When an N atom (bonded to 1 H at 1.01 Å, 1 Al at 1.91 Å and 2 Ga at 1.97 Å; bonded to the added H; 1.3 Å into the Al0.25Ga0.75N from the interface at the N face (000-1) of GaN) at interstitial H (charge +1; 2.3 Å into the Al0.25Ga0.75N from the interface at the N face (000-1) of GaN) in a stack of fully strained Al$_{0.25}$Ga$_{0.75}$N on (0001) GaN is calculated with HSE06 ΔSCF (remark: atoms' shifts narrowly missed their lab check; one small model of the interface; the alloy is an ordered stand-in; includes this model's interface dipole), the E$_{B}$(N 1s) − ⟨E$_{B}$⟩(N 1s inside defect-free GaN) is 1.21 eV.

We ran ωB97M-V/SMD//B3LYP-D4 on the aqueous cleavage of the Si-O bond of Si(OH)3-OAl(OH)3⁻ (a cluster model of a silicate of Al) by acid hydrolysis with H3O⁺ (3 additional explicit water molecules, 1 M etchant, associative mechanism) (remark: this method missed its lab check; includes the metal's uptake of water; the metal may hold too few waters; forms with a further bridge, which can be much lower, were left out) and found that its electronic energy of the intermediate (IM, adduct) relative to the separated-reactant asymptote is -39.2 kJ/mol, its ΔE‡_elec (separated reactants → TS2, Si–O bond rupture, 2 × H transfer) is -14.9 kJ/mol and its electronic energy change from the isolated reactants to the product complex is -80.7 kJ/mol.

We ran rev-vdW-DF2 on an interstitial F atom beneath the Cu(110) surface (energetically most favourable site 2.15–4.3 Å into the slab, at 1.8 F atoms per square nanometre) (remark: a whole plane shifted sideways, so it may depend on the slab's size; metastable, as a structure with a displaced host atom lies lower) and found that its maximum relaxation distance of any host atom is 1.15 angstrom and its elastic energy of the host crystal is 2.20 eV.

When the band of the O-H stretch of hydrogen-bonded OH bonded to Si (the higher in wavenumber of 2 such; one mode per cell) at the reacting site after the step O-H* + SiMe3(OMe) → O-SiMe2(OMe)* + CH4 on (101) surface of α-cristobalite SiO$_{2}$ with 4.9 Q³ silanols/nm² (in-plane cell area of 1.6 nm²) is calculated with rev-vdW-DF2 (remark: such values missed their lab check in r2SCAN+rVV10; the product may have lower forms), the harmonic frequency is 3425 cm⁻¹.